Compound  Symmetry  Case  Functional  Remark  Result
hydroxylated hexagonal La2O3(0001), with 10.0 OH per nm²  -  Zr atom (in C7H12NOZr; bonded to O, N and 5 C, and to 3 O of the surface) of the adsorbed product of the step O-Zr(C5H5)(NMe2)2* + H2O → O-Zr(C5H5)(NMe2)(OH)* + HNMe2 (earlier: ZrCp(NMe2)3 binds at O-H and loses NMe2 as HNMe2), coverage 0.83 per nm²  r²SCAN+rVV10  one of several forms of this termination; the surface is metastable, as it has a lower form; the product may have lower forms  bond length Zr-O 2.13 Å; bond length Zr-N 2.25 Å; shortest bond length Zr-C 2.65 Å; longest bond length Zr-C 2.67 Å; shortest bond length Zr-O (to the surface) 1.98 Å; longest bond length Zr-O (to the surface) 2.32 Å
an N vacancy with added H near the interface of Al2O3 on GaN(0001)  -  6.2 Å into the GaN from interface 2, the N face, (000-1), of GaN against Al2O3  hybrid DFT (HSE06)  one site in one model; a metastable level; the passivant doesn't stay bonded at the defect; this method missed its lab check  transition level above valence band of GaN (+2/+1) 2.44 eV
MoSi2  I4/mmm  cleavage along a (001) plane doped with Si at Mo sites, C11b-type, 2.44 Si atoms/nm², i.e. 1 per 4 in-plane primitive cells, neutral supercell, 1.33 Å gap between cut planes, Si on both fracture surfaces  r²SCAN+rVV10 on r²SCAN geometries  not checked against measurements  change in the rigid work of separation per Si atom (from the pure crystal's) -2.52 eV; peak traction (in rigid separation, estimated at r2SCAN's peak opening) 29.6 GPa; relative change in the peak traction (from the pure crystal's, estimated at r2SCAN's peak opening) -18.6 %
TaN  P-62m  Ga diffusing by the vacancy mechanism, substitutional on the Ta site, paired with a Ta vacancy, chemical potentials limited by the elemental phases or spontaneous vacancy formation, competing compounds neglected  PBEsol on r²SCAN geometries  the same calculation in r2SCAN missed its lab check; may not be converged with the cell's size; diffusion in real samples may be far faster  activation energy of diffusion with equilibrium vacancies (Ta-rich) 7.62 eV; activation energy of diffusion with equilibrium vacancies (N-rich) 4.93 eV
clean rhodium (111) surface  -  ordered monolayer of the carboxylic acid C12H24O2 (R-COOH → RCOO* + ½ H2, R = undecyl), surface density 5.36 molecules per nm², 1 in each cell  BEEF-vdW on rev-vdW-DF2 geometries  this kind of calculation missed its lab check; such changes were mostly too negative  change in work function on coating -1.54 eV
reaction Ni(Me-amd)* → Ni* + Me-amd* on Si-terminated NiSi2(111) precovered with 15.6 Ni per nm²  -  1.15 nm² cell, Me-amd: N,N'-dimethylacetamidinate  harmonic transition-state theory on r²SCAN+rVV10//rev-vdW-DF2  the same calculation in rev-vdW-DF2 missed its lab check on clean surfaces' barriers; the saddle has no imaginary mode on a rigid slab  log10 of the forward rate constant in s⁻¹ (200 °C) 5.6; log10 of the forward rate constant in s⁻¹ (300 °C) 6.8; log10 of the forward rate constant in s⁻¹ (400 °C) 7.6; log10 of the backward rate constant in s⁻¹ (300 °C, per site at unit coverages) 9.6
Ta(N(CH3)2)5(g) + CH3OH(g) → Ta(N(CH3)2)4(CH3O)(g) + HN(CH3)2(g)  -  -  transition-state theory with Eckart tunneling on ωB97M-V//ωB97X-D3(BJ)  this method missed its lab check on rates; overstated, as the saddle lies below the reactants  log10 of the rate constant in cm³ molecule⁻¹ s⁻¹ (100 °C, high-pressure limit) -13.4; log10 of the rate constant in cm³ molecule⁻¹ s⁻¹ (200 °C, high-pressure limit) -13.8; log10 of the rate constant in cm³ molecule⁻¹ s⁻¹ (300 °C, high-pressure limit) -14.1; log10 of the rate constant in cm³ molecule⁻¹ s⁻¹ (400 °C, high-pressure limit) -14.2
amorphous phase of ZnSnO3  -  reaction Zn-O + NH3 → Zn-NH2 + H-O of one molecule with one Zn-O bond, single representative site, bond length 2.1 Å, nearest neighbors 6 O for the attacked Zn and 3 Zn and 1 Sn for the leaving O, whose other bonds lie at 89°, 107° and 148° to the breaking bond  transition-state theory on r²SCAN+rVV10  not checked against measurements; a learned potential made the glass; other bonds change too; may be several orders of magnitude too high; the search is unsure in glasses with a metal; the energy may include a settling of the glass; no tunnelling or back reaction  log10 of the rate per bond in s⁻¹ (in equilibrium with the gas at 1 bar, 25 °C) -23.4
Ba/Nb co-substituted Pca2₁ HfO2 (Ba on 6.25% of cation sites, Nb on 12.5% of cation sites)  -  0 GPa, one Hf26Nb4Ba2O64 quasirandom supercell, spatially uniform +P to −P switching, tetragonal pathway  DFT (LDA)  not checked against measurements  switching barrier 49.7 meV per formula unit; energy of the reversed state relative to the start, with the dopants left in place -18.1 meV per formula unit; spontaneous polarization (half the charge switched along c) 57.1 μC/cm²
CH3OH(a) → CH3O(a) + H(a) on the Mo(321) surface with a preadsorbed iodine density of 6.3 atoms/nm²  -  surface cell area 1.11 nm²  rev-vdW-DF2  this method missed its lab check on clean surfaces' barriers; the layer rearranges into a higher form than its reference, and a lower one may exist; any barrier to entering the layer is left out  energy of the transition state relative to the gas-phase reactant -0.31 eV
hydroxylated anatase TiO2(001) surface with a terminal OH density of 4.7 nm⁻²  -  reaction O-Ti(OMe)3* + H2O → O-Ti(OH)(OMe)2* + MeOH (co-reactant's ligand exchange; following O-H* + Ti(OMe)4 → O-Ti(OMe)3* + MeOH; the grafted Ti is bonded to one O and one OH of the surface), 1.28 nm² surface cell  r²SCAN+rVV10  -  zero-point correction to the adsorption energy before reaction 0.12 eV; zero-point correction to the reaction energy (from the separated reactants to the separated products) 0.10 eV
bare GaN(10-10) surface with no adsorbates  -  band of the Ga-N stretch of N bonded to two C and Ga (mixed with the antisymmetric Ga-N stretch of N bonded to three Ga and Si; one mode per cell) at the reacting site after the step SiMe3(NMe2) → SiMe3* + NMe2*, cell area 1.0 nm²  DFT (PBEsol)  the product may have lower forms  mean length of the stretching bonds 1.869 Å
γ-InSe (R3m) with Cd on 2% of the In sites (3.4×10²⁰ cm⁻³)  -  bulk layered crystal, periodic array of neutral dopants, site beside 3 Se and 1 In (in its layer's upper half, along z), at the undoped r2SCAN+rVV10 lattice, site symmetry 3m, no spin-orbit coupling  TASK on r²SCAN+rVV10 geometries  not checked against measurements; another form is close in energy, and other methods may prefer it  Fermi level below the valence band edge 0.232 eV; Fermi level below the conduction band edge 1.704 eV
alpha-BeO  -  point defect V_{O}, net magnetization 1 μB (q = -3), 0 μB (q = -4), metastable geometry for q = -3  DFT (r2SCAN)  one charge is never the lowest (negative U); the same atoms are lower as another defect; an unsure charge correction  mass-weighted displacement ΔQ between the charge states (-3/-4) 2.54 amu^½ Å; largest displacement of an atom between the charge states (-3/-4) 0.71 Å
(101) surface of α-cristobalite SiO2 with 4.9 Q³ silanols per nm²  -  reaction O-H* + O-SiH3* → (O)2SiH2* + H2 (later ligand exchange; following O-H* + SiH3(NiPr2) → O-SiH3* + HNiPr2; the grafted Si is bonded to one O of the surface), 1.63 nm² supercell  rev-vdW-DF2//r²SCAN+rVV10  r2SCAN+rVV10 missed its lab check on barriers  activation barrier 1.60 eV; reverse barrier (from the adsorbed products) 2.30 eV
Fe segregated at the Σ5 (310)[001] symmetric tilt grain boundary in fcc Cu  -  one solute per 0.81 nm² of boundary area  DFT (PBEsol)  the same calculation in r2SCAN missed its lab check  segregation energy from a substitutional site in bulk Cu (negative if bound) (most stable site) -0.11 eV